ilmenite-type MgTiO₃, magnesium on the titanium site by r²SCAN with HSE06 band edges -> emission width at 300 K (electron capture at charge -1) 0.71 eV
Cu₂ZnGeTe₃S [#8], aluminum incorporated on the zinc sublattice by r²SCAN+rVV10 with HSE06 band edges -> transition level above valence band (+1/0) 0.47 eV, transition level below conduction band (+1/0) 0.02 eV
γ-CuMoO₄, (001) surface plane, terminated by O over O, Cu, O, O, Mo, Cu, O, O, Mo, 2 O, O and O by r²SCAN -> outer atoms move out from slab middle (O) -0.42 Å
pyrite-type MgTe₂, interstitial hydrogen by r²SCAN+rVV10 with HSE06 band edges -> transition level above valence band (+1/-1) 0.82 eV, transition level below conduction band (+1/-1) 1.00 eV